DFT results

| Crystal | System | Functional | Remark | Core-level Si 2p binding-energy shift (relative to the mean line inside the Si without the defect) [eV] |
|---|---|---|---|---|
| SiO$_{2}$/Si(001) structure after nitridation | Si atom (bonded to 3 O at 1.60 to 1.63 Å and 1 S at 2.10 Å; bonded to the added S; 2.2 Å into the amorphous SiO2 from the interface) at an N dangling bond (backed by two Si) with S in place of the N (charge 0; 2.1 Å into the amorphous SiO2 from the interface) in a stack | r2SCAN ΔSCF on HSE06 geometries | atoms' shifts narrowly missed their lab check; one small model of the interface; the frozen core made Si's shifts 12% too large in test molecules; includes this model's interface dipole | 3.59 |